{"formula": "triclinic KNiRuO₄", "sg": "#2", "xc": "r2SCAN+U", "formation energy from the elements [eV per atom]": -1.42}
{"formula": "monoclinic Eu₂ZnH₄Cl₂", "sg": "#5", "xc": "r2SCAN meta-GGA", "crystallographic density Dx [g/cm^3]": 5.08, "energy relative to the most stable decomposition products [meV/atom]": 41, "cohesive energy (E_coh) [eV per atom]": 3.12}